Calculated properties

DFT (PBEsol) predicts that TiNbGe$_{2}$ (space group #65) (shear strain of +3.6% between the [010] and [001] directions) has a mean nearest-neighbour (NN) spacing of 2.596 Å, a smallest first-neighbour distance of titanium of 2.576 Å and a longest Ti bond length in the first coordination shell of 2.576 Å.
DFT (PBE) gives CdHgBeTe$_{3}$ (space group #156) (uniaxial [1$\bar{1}$00] strain of +1.5%) an avg. transverse strain ε$_{T}$ of -0.454 %.
DFT (PBE) predicts that orthorhombic perovskite CdSnO$_{3}$ (remark: doubtful: it includes the strain energy of another functional's geometry) has an E$_{f}$ of -1.28 eV/atom.
SevenNet-0 (machine-learned potential) predicts that SrAl$_{2}$HfO$_{6}$ (space group #121) has an E$_{f}$ of -3.06 eV/atom.
DFT (PBEsol) predicts that GeHf$_{2}$N$_{4}$ (space group #6) has an E$_{f}$ of -1.01 eV/atom.
SevenNet-0 (machine-learned potential) gives PtNi$_{7}$Si$_{4}$ (space group #25) (remark: without LO-TO splitting) an ω$_{max}$(Γ) of 421 cm⁻¹.
r2SCAN meta-GGA gives ordered Mg$_{0.5}$Cd$_{0.5}$S (space group #166) (under an applied pressure of 12 GPa) a length of lattice vector a of 3.630 Å, a lattice parameter c of 17.82 Å, a mass density of 4.922 g/cm³, a mean nearest-neighbour (NN) spacing of 2.542 Å, a smallest first-neighbour distance of cadmium of 2.623 Å and a longest Cd bond length in the first coordination shell of 2.623 Å.
vdW-DF predicts that FeMnSSe (space group R3m) (-2.4% biaxial strain in the (10-10) plane) has a near-Fermi-level density of states (DOS, window half-width ≈ 0.2 eV) of 0.466 states/eV per atom, an average electron speed at the Fermi level of 3.060 10⁵ m/s, a spin polarization near E$_{F}$ of 48.55 % and a largest local magnetic moment (spin contribution) of 3.597 Bohr magnetons.